Calculated properties

gaseous BCl(PH3), name: chloro(phosphine)boron | CCSD(T)//ωB97X-D3(BJ) (remark: not checked against measurements; a ground state's spin is unsure; the neutral has a lower form; this method's vertical and adiabatic electronic energies are in an impossible order, so at least one is poor) | adiabatic electron affinity (the anion is rearranged): 2.97 eV
α-cristobalite SiO2(101) surface with 4.9 single silanol groups per nm², C atom (in C8H24GeO2SbSi2; bonded to 3 H and O; one of 2 alike) of the adsorbed product of the step O-Ge(OMe)3* + Sb(SiMe3)3 → O-Ge(OMe)2(Sb(SiMe3)2)* + SiMe3(OMe) (earlier: Ge(OMe)4 binds at O-H and loses OMe as MeOH), adsorbate coverage of 0.61 per nm² | HSE06 ΔSCF on r2SCAN+rVV10 geometries (remark: not checked against measurements; the product may have lower forms; less sure, as electrons probably drifted into a level that the hole pulls down) | core-level C 1s binding-energy shift (relative to C bonded to 3 H and O in gaseous Ge(OMe)4): -0.30 eV
Cr-doped Ir Σ5 (310)[001] symmetric tilt grain boundary (fcc), one solute per 0.94 nm² of boundary area | DFT-PBEsol (remark: only its sign in r2SCAN was checked against measurements) | Rice-Wang change in the work of separation per solute atom (negative if embrittling) (solute at its most stable site on either fracture surface): -0.06 eV
gaseous SiMe2Br, name: bromodimethylsilicon | binary-encounter-Bethe (BEB) theory on G0W0 levels//ωB97X-D3(BJ) (remark: not checked against measurements) | total electron-impact ionization cross section at 10 eV: 0.291 Å² | total electron-impact ionization cross section at 12 eV: 0.962 Å² | total electron-impact ionization cross section at 15 eV: 2.80 Å² | total electron-impact ionization cross section at 20 eV: 6.40 Å² | total electron-impact ionization cross section at 30 eV: 11.0 Å² | total electron-impact ionization cross section at 50 eV: 14.1 Å²
C atom in an interstitial position near the boundary between nitrided SiO2 and 4H-SiC polar faces, 0.6 Å into the amorphous SiO2 from interface 2, the C face, (000-1), of 4H-SiC against nitrided SiO2, bonded to 2 C at charge +2, bonded to 1 C + 3 Si at charge -2 | DFT-HSE06 (remark: one site in one model; the defect moves or rebonds away from this site) | net spin moment (charge state +1): 1 μB | length of the C atom's shortest bond, to Si (charge state +1): 1.839 Å | intrinsic atomic orbital (IAO) charge of the C atom (charge state +1): -0.82 e | largest Hirshfeld spin of one atom, on C (charge state +1): 0.61 μB
substitutionally C-doped InAlP2 (P-4m2, 3.12% of P sites, 6.8×10²⁰ cm⁻³), ordered-alloy model without spin-orbit coupling, periodic arrangement of neutral dopant atoms, undoped bulk r2SCAN cell dimensions | LAK on r2SCAN geometries (remark: the same calculation in HSE06 missed its lab check) | theoretical change in the band gap on doping (between the host-like band edges): -0.010 eV
(0001) face of beta-Si3N4 bearing 6.0 OH and 6.0 NH species per square nanometre, C atom (in C12H33HfN4; bonded to 3 H and C; one of 4 alike) of reacted Hf(NEtMe)4 (turned into C12H33HfN4 (with H from the slab, on O)), adsorbate coverage of 0.67 per nm² | HSE06 ΔSCF on r2SCAN+rVV10 geometries (remark: its lab check passed, but had no case like this; the surface is metastable, as it has a lower form; other products may be lower) | core-level C 1s binding energy (from the vacuum level of the adsorbate-free surface, calibrated to one measured line): 290.43 eV
initially bare rutile GeO2(110), after replacing 2.8 O per nm² by 2 F each, 1.07 nm² cell | r2SCAN+rVV10 (remark: sensitive to the slab's thickness) | number of broken back bonds in the cell: 0
HfZrO4 in #7, defect pair of a substitutional strontium impurity at the hafnium site and a substitutional titanium impurity at the hafnium site, ordered alloy, ground-state structure in each charge state | DD-r2SCAN (remark: the pair may not be bound; the supercell may bias an open shell's anisotropy; not checked against measurements) | slope of the formation energy with tensile biaxial strain in the (001) plane (charge -4, Fermi level at the valence band top): -263 meV/% | slope of the formation energy with tensile strain under uniaxial stress along [100] (charge -4, Fermi level at the valence band top): 1 meV/%
polar Pca2₁ ZrO2 with cation-site fractions of 6.25% La and 6.25% Ta, biaxially strained (-2%) (001) film, single Zr28La2Ta2O64 SQS, coherent polarization reversal through the tetragonal structure | DFT (LDA) (remark: not checked against measurements) | switching barrier: 20.9 meV per formula unit | energy of the reversed state relative to the start, with the dopants left in place: -7.2 meV per formula unit | spontaneous polarization (half the charge switched along c): 57.7 μC/cm²
GaN, defect pair of a substitutional tin impurity at the gallium site and a hydrogen interstitial, charge +1, spin 1/2, about Cs symmetry, nucleus: H with 1 N at 1.03 Å, part of the defect, 3.57 Å from the atom with the most spin | PBEsol on HSE06 geometries (remark: this charge is never the stable one) | isotropic ¹H hyperfine coupling a: 122 MHz | axial ¹H hyperfine coupling b (A∥ = a + 2b): 3.42 MHz | net spin on the atom (in its Voronoi cell): 0.051 electrons
cubic Y2O3 in Ia-3, vacancy of Y next to interstitial H, charge -2, C1 symmetry | HSE06 at r2SCAN's lattice | bond length H-O (at the defect): 0.970 Å | distance H···O (to the nearest acceptor that the defect's H faces): 2.304 Å